DFT results

Formula, Space group, Case, Functional, Remark, Formation energy from the elements [eV atom⁻¹]
ordered LiScTe₀.₅Se₁.₅, "R3m, rhombohedral", -, PBEsol, -, -1.20
Al₆Te₃Se₂S, -, sheet, r2SCAN, -, -0.62
ordered Ta₀.₅Nb₀.₅N, "Imm2, orthorhombic", -, PBE, doubtful: it includes the strain energy of another functional's geometry, -1.35
ordered Si₀.₂₅Ge₀.₇₅, "Cm, monoclinic", -, r2SCAN, -, 0.08
LaPd₂As₂, "I4/mmm, tetragonal", -, r2SCAN, doubtful: it includes the strain energy of another functional's geometry, -0.99
Mg₃Cd₃Zn₆Se₄S₈, "Cm, monoclinic", -, PBEsol, -, -0.84
ordered LiAl₀.₅Ga₀.₅O₂, "Pc, monoclinic", -, r²SCAN+rVV10, doubtful: it includes the strain energy of another functional's geometry, -2.65
LaIrP, "I4₁md, tetragonal", -, PET-OMAD-S (machine-learned potential), -, -1.19
HfRuB, P-62m, -, SevenNet-0 (machine-learned potential), doubtful: it relaxed to a cell whose proportions differ from the given one's by over 8%, -0.76
SnBiSbSe₄, "R3m, rhombohedral", -, rVV10, -, -0.36
ZrTi3Pd4Sn4, P-43m, -, MACE-MPA-0 (machine-learned potential), -, -0.60
NaLiNb2O6, R3, -, PBE, doubtful: it includes the strain energy of another functional's geometry, -2.50
MgCd₂Cl₆, "P3̄1m, trigonal", -, SevenNet-0+D3(BJ) (machine-learned potential), -, -1.51
Ge2STe, Cm, -, PBEsol, -, -0.18
ordered CdS₀.₅Se₀.₅, "P4/mmm, tetragonal", -, PBEsol, -, -0.50
ordered In₀.₇₅Ga₀.₂₅Se, "P2₁/m, monoclinic", -, PBE+D3(BJ), -, -0.48